With r2SCAN with HSE06 band edges, we obtain for Sm on the Ca site (Sm_Ca) in Nb₂Ca₄O₉ (P2₁/c) (Wyckoff position 4e at (0.29, 0.5, 0.77)) (remark: further charges may be stable; 4f levels left out) a transition level above valence band (+1/0) of 4.35 eV and a transition level below conduction band (+1/0) of 0.60 eV.

Calculations on Se on In's site in In2GeSe (I-42d) with r2SCAN+rVV10 with HSE06 band edges yield a transition level above valence band (+1/0) of 0.04 eV, a transition level below conduction band (+1/0) of 0.45 eV, a transition level above valence band (0/-1) of 0.48 eV and a transition level below conduction band (0/-1) of 0.01 eV.

Calculations on Te vacancy in Ga2Te5 (Cc) (site 4a at 0.0 0.24 0.73) with HSE06 hybrid DFT (remark: further charges may be stable) yield a transition level above valence band (+2/0) of 0.09 eV and a transition level below conduction band (+2/0) of 1.15 eV.

With r2SCAN with HSE06 band edges, we obtain for Co on the Cu site (Co_Cu) in Cu₂SrGeSe₄ (Ama2) (remark: further charges may be stable) a transition level above valence band (+1/0) of 0.75 eV and a transition level below conduction band (+1/0) of 0.95 eV.

With HSE06 hybrid DFT, we obtain for interstitial O in CaSc2O4 (Fd-3m) a transition level above valence band (+1/0) of 0.77 eV, a transition level below conduction band (+1/0) of 4.81 eV, a transition level above valence band (0/-2) of 2.94 eV and a transition level below conduction band (0/-2) of 2.63 eV.

With DD-RSH-CAM, we obtain for Sn on the Ga site (Sn_Ga) in GaBaF₅ (P2₁2₁2₁) a transition level above valence band (+1/-1) of 8.68 eV and a transition level below conduction band (+1/-1) of 3.77 eV.

With HSE06 hybrid DFT, we obtain for Si on the Ga site (Si_Ga) in GaIn₇O₁₂ (C2/c) a transition level above valence band (+1/0) of 2.63 eV and a transition level below conduction band (+1/0) of 0.02 eV.

Calculations on Co on Zr's site in wurtsalt ZnZrN2 (P3m1) with r2SCAN with HSE06 band edges yield a transition level above valence band (0/-1) of 0.73 eV, a transition level below conduction band (0/-1) of 2.48 eV, a transition level above valence band (-1/-2) of 1.31 eV, a transition level below conduction band (-1/-2) of 1.90 eV, a transition level above valence band (-2/-3) of 2.80 eV and a transition level below conduction band (-2/-3) of 0.41 eV.

Calculations on a vacant S site (Va_S) in rock-salt CdS (Fm3̄m) with HSE06 hybrid DFT (remark: further charges may be stable) yield a transition level above valence band (+2/+1) of 1.22 eV, a transition level below conduction band (+2/+1) of 0.01 eV, a transition level above valence band (+1/0) of 1.24 eV and a transition level below conduction band (+1/0) of 0.00 eV.

Calculations on an In-on-Rb antisite (In_Rb) in In₅RbS₈ (C2/m) with r2SCAN with HSE06 band edges (remark: further charges may be stable) yield a transition level above valence band (+2/0) of 1.41 eV and a transition level below conduction band (+2/0) of 0.92 eV.

With HSE06 hybrid DFT, we obtain for Ti vacancy in Ca3Ti2O7 (Cmc21) (remark: further charges may be stable) a transition level above valence band (+4/+2) of 1.27 eV, a transition level below conduction band (+4/+2) of 2.79 eV, a transition level above valence band (+2/0) of 1.52 eV, a transition level below conduction band (+2/0) of 2.54 eV, a transition level above valence band (0/-4) of 1.70 eV and a transition level below conduction band (0/-4) of 2.36 eV.

Calculations on O vacancy in SrAl4O7 (C2/c) (site 4e at 0 0.47 0.25) with r2SCAN with HSE06 band edges (remark: further charges may be stable) yield a transition level above valence band (+2/0) of 3.08 eV and a transition level below conduction band (+2/0) of 2.47 eV.

Calculations on a vacant O site (Va_O) in Ca₄AsPO (I4mm) with DD-RSH-CAM (remark: further charges may be stable) yield a transition level above valence band (+2/+1) of 0.28 eV, a transition level below conduction band (+2/+1) of 2.06 eV, a transition level above valence band (+1/0) of 1.52 eV and a transition level below conduction band (+1/0) of 0.82 eV.

Calculations on Pm on the Ba site (Pm_Ba) in ZnBa₃ON₂ (P4/mmm) (2h position, fractional coordinates 0.5, 0.5, 0.28) with HSE06 hybrid DFT (remark: further charges may be stable; 4f levels left out) yield a transition level above valence band (+1/0) of 1.29 eV and a transition level below conduction band (+1/0) of 0.00 eV.

With r2SCAN with HSE06 band edges, we obtain for Mo on As's site in AgSnO(AsO4) (C2/c) (remark: further charges may be stable) a transition level above valence band (+1/0) of 2.00 eV and a transition level below conduction band (+1/0) of 0.29 eV.

With HSE06 hybrid DFT, we obtain for a vacant Zn site (Va_Zn) in Zn₄SeS₃ (R3m) (site at 0 0 0, multiplicity 3, Wyckoff letter a) a transition level above valence band (+2/0) of 0.23 eV, a transition level below conduction band (+2/0) of 2.49 eV, a transition level above valence band (0/-1) of 0.46 eV, a transition level below conduction band (0/-1) of 2.26 eV, a transition level above valence band (-1/-2) of 1.19 eV and a transition level below conduction band (-1/-2) of 1.53 eV.

Calculations on N on O's site in YScO2Se (P21/m) (site 2e at 0.97 0.25 0.1) with DD-RSH-CAM yield a transition level above valence band (+1/-1) of 0.90 eV and a transition level below conduction band (+1/-1) of 2.93 eV.

Calculations on F on the O site (F_O) in bixbyite In₂O₃ (Ia3̄) with DD-RSH-CAM yield a transition level above valence band (+1/0) of 3.67 eV and a transition level below conduction band (+1/0) of 0.03 eV.

Calculations on a vacant O site (Va_O) in Zr₃Lu₄O₁₂ (P1) (site at 0.57 0.12 0.46, multiplicity 1, Wyckoff letter a) with DD-RSH-CAM (remark: further charges may be stable) yield a transition level above valence band (-1/-2) of 6.25 eV and a transition level below conduction band (-1/-2) of 0.98 eV.

With r2SCAN with HSE06 band edges, we obtain for Li vacancy in Li3NbO4 (P2/c) (site 2f at 0.5 0.87 0.25) (remark: further charges may be stable) a transition level above valence band (0/-1) of 1.06 eV and a transition level below conduction band (0/-1) of 4.41 eV.

Calculations on Sn on the In site (Sn_In) in In₄CdP₄Se (R3m) (site at 0 0 0.8, multiplicity 3, Wyckoff letter a) with DD-RSH-CAM yield a transition level above valence band (+1/0) of 1.34 eV and a transition level below conduction band (+1/0) of 0.00 eV.

With r2SCAN with HSE06 band edges, we obtain for the H interstitial (Hᵢ) in InLaS₃ (Pnma) a transition level above valence band (+1/-1) of 1.63 eV and a transition level below conduction band (+1/-1) of 0.16 eV.

Calculations on F on the S site (F_S) in Cs₃AsS₄ (Pnma) (4c site (0.21, 0.25, 0.75)) with r2SCAN+rVV10 with HSE06 band edges (remark: further charges may be stable) yield a transition level above valence band (+1/-1) of 1.78 eV and a transition level below conduction band (+1/-1) of 1.70 eV.

With HSE06 hybrid DFT, we obtain for As on the Se site (As_Se) in Ba₂TeSe₂ (I4/mmm) a transition level above valence band (+1/0) of 0.32 eV, a transition level below conduction band (+1/0) of 1.65 eV, a transition level above valence band (0/-1) of 0.69 eV and a transition level below conduction band (0/-1) of 1.27 eV.

With DD-RSH-CAM, we obtain for the H interstitial (Hᵢ) in CoAgO₂ (P6₃/mmc) a transition level above valence band (+1/0) of 1.86 eV and a transition level below conduction band (+1/0) of 1.54 eV.

Calculations on Tb on Ba's site in BaZnGaF7 (P21/c) with r2SCAN with HSE06 band edges (remark: 4f levels left out) yield a transition level above valence band (+1/0) of 5.79 eV and a transition level below conduction band (+1/0) of 1.61 eV.

Calculations on a S self-interstitial (Sᵢ) in CuBi₂KS₄ (Cmc2₁) with r2SCAN with HSE06 band edges (remark: further charges may be stable) yield a transition level above valence band (0/-2) of 1.28 eV and a transition level below conduction band (0/-2) of 0.22 eV.

With r2SCAN with HSE06 band edges, we obtain for Al on the Zn site (Al_Zn) in ZnGeAsP (Cc) a transition level above valence band (+1/0) of 1.59 eV and a transition level below conduction band (+1/0) of 0.02 eV.

With r2SCAN with HSE06 band edges, we obtain for a vacant Ag site (Va_Ag) in GaZn₂AgO₄ (I4̄2m) (remark: further charges may be stable) a transition level above valence band (0/-1) of 0.84 eV and a transition level below conduction band (0/-1) of 0.81 eV.

Calculations on interstitial H next to interstitial H in α-Al2O3 (R-3c) with r2SCAN meta-GGA yield a transition level above valence band (+2/0) of 3.21 eV and a transition level above valence band (0/-2) of 6.33 eV.

With HSE06 hybrid DFT, we obtain for Se vacancy in zinc-blende MgSe (F-43m) (remark: further charges may be stable) a transition level above valence band (+2/0) of 2.04 eV and a transition level below conduction band (+2/0) of 1.63 eV.

Calculations on a vacant Ga site (Va_Ga) in Ga₃InO₆ (P1̄) (atomic position 2i: 0.11, 0.17, 0.71) with r2SCAN with HSE06 band edges yield a transition level above valence band (-2/-3) of 2.72 eV and a transition level below conduction band (-2/-3) of 1.04 eV.